We ran B3LYP-D4/C-PCM on the second transition state in the aqueous cleavage of the Zr-N bond of Zr(OH)3-NHZr(OH)3 (a cluster model of the oxidised surface of a nitride of Zr) by HF2⁻ (3 further explicit waters, etchant at 1 mol/L, a path on which the metal first binds the new group; at this point: Zr-F forms) and found that its internuclear distance of the scissile Zr–N bond to the leaving group is 2.293 angstrom, its unsigned wavenumber of the imaginary mode is 124 1/cm, its length of the partially formed Zr-F bond is 2.970 angstrom and its angle of the bond being formed to the leaving-group bond is 94 deg.